| Formula | System | Method | Remark | Result |
|---|---|---|---|---|
| gas-phase dissociative ionization e⁻ + W(CO)4(py) → W(CO)4⁺ + pyridine + 2 e⁻ | py: pyridine | ωB97M-V//ωB97X-D3(BJ) | not checked against measurements; far from the other functionals | thermochemical threshold energy at 0 K 9.55 eV |
| bare Ta(110) | ordered monolayer of the phosphonic acid C4H11O3P (R-PO(OH)2 → RPO3* + H2, R = butyl), 5.21 molecules per nm², 2 per cell | BEEF-vdW on rev-vdW-DF2 geometries | this kind of calculation missed its lab check; such changes were mostly too negative | change in work function on coating -2.84 eV |